Computed values

Task: estimate the TASK result for Ag₂CdSnO₄ in #12.
Answer: calculated difference between the minimum direct gap and the fundamental gap with the TASK functional 0.33 eV

Q: What does r2SCAN give for the NaBaBr₃(100) surface in #62?
A: The surface formation energy is 0.27 J/m2.

Q: What does r2SCAN give for Be2PdS3 in P-4m2 (temperature: 300)?
A: The largest eigenvalue of κ_lat (r2SCAN, phonon BTE, T = 300 K) is 60.56 W m-1 K-1, the lattice contribution to the thermal conductivity at room temperature (directional average, single isotope per element, r2SCAN + BTE) is 49.53 W m-1 K-1, the four-phonon scattering rate of heat-carrying phonons normalized to their total rate at room temperature (Boltzmann equation, r2SCAN functional) is 5.0 %, the κ-weighted median phonon MFP (r2SCAN, BTE, 300 K) is 106.6 nm, the r2SCAN-BTE κ_l ∥ a at room temperature is 60.56 W m-1 K-1 and the b-axis lattice thermal conductivity at room temperature from the Boltzmann transport equation with r2SCAN is 60.56 W m-1 K-1.

Q: What does Boltzmann equation in PET-MAD, on a structure that the potential relaxed and DFT didn't give for CuHg₂GaTe₄ in #121 (temperature: 300)?
A: The directionally averaged lattice contribution to the thermal conductivity at room temperature (MLFF + BTE) is 1.40 W m-1 K-1, the BTE-calculated κ_latt in the direction of easiest heat flow at room temperature (ML interatomic potential) is 1.59 W m-1 K-1, the phonon thermal conductivity κ_ph in the direction where it is lowest, from the Boltzmann equation with an ML potential at room temperature is 1.02 W m-1 K-1, the MLIP-based Boltzmann-transport lattice thermal conductivity anisotropy (highest/lowest direction) at room temperature is 1.56, the mean lattice contribution to the thermal conductivity at room temperature with all elements monoisotopic (Boltzmann equation, machine-learnt potential) is 1.41 W m-1 K-1 and the average phonon broadening relative to mode frequency at room temperature from the BTE with a machine-learning force field is 3.84 %.